First-principles data

Pca2_1 Hf$_{0.5}$Zr$_{0.5}$O$_2$ (001) slab in vacuum (6 cation layers), polar axis c, Hf and Zr in alternate planes, with 2 × (O replaced by NH) on each face per 26 Å² cell, faces named by its polarization as cut by LDA on r2SCAN+rVV10 geometries (remark: not checked against measurements; the film left that phase as it relaxed, and what it became depends on the search; sensitive to the arrangement of H) → vacuum level at the polarization's positive face minus that at its negative face 0.00 eV
Pca2_1 ZrO$_2$ (101) slab in vacuum (8 cation layers), polar direction c, strained +1.5% along both in-plane directions, compensating ions added per 38 Å² cell: 1 OH⁻ on the positive side, 1 H⁺ on the negative side by r2SCAN+rVV10 (remark: not checked against measurements; sensitive to the arrangement of H) → vacuum level at the polarization's positive face minus that at its negative face 1.44 eV, change in ionisation energy from the bare film (from the bulk band edge, mean of both faces) 0.20 eV
Pca2_1 HfO$_2$ (011) slab in vacuum (8 cation layers), polar axis [001], (1×2) surface cell of 74 Å² with 3 × (F⁻ adsorbed on the P+ surface, F substituted for O on the P− surface) by r2SCAN+rVV10 (remark: not checked against measurements; it may have no barrier to the lower form; only metastable) → vacuum level at the polarization's positive face minus that at its negative face 0.61 eV